DFT results

optB88-vdW gives Ta2Nb3W in Cm (remark: doubtful: it includes the strain energy of another functional's geometry) an energy of mixing from Ta5W and Nb5W in the C2/m structure of 4.383 meV/atom.